{"compound": "hydroxylated monoclinic ZrO2(-111), with 4.5 bridging OH per nm²", "system": "surface Zr atom (bonded to 6 O, and to N of the adsorbate; 1.5 Å below the adsorbate-free surface's top heavy atom; one of 2 alike) beside the adsorbed product of the step O-H* + Hf(NEtMe)4 → O-Hf(NEtMe)3* + HNEtMe, coverage 0.75 per nm²", "method": "r2SCAN ΔSCF on r2SCAN+rVV10 geometries", "remark": "its lab check passed, but had no case like this; the product may have lower forms; less sure for a transition metal in a compound", "Zr 3d5/2 chemical shift referenced to the substrate's own Zr 3d5/2 line [eV]": -0.04, "Zr 3d5/2 BE shift from the substrate line (initial-state part only) [eV]": -0.01, "final-state component of the Zr 3d5/2 CLS (referenced to the substrate line) [eV]": -0.03}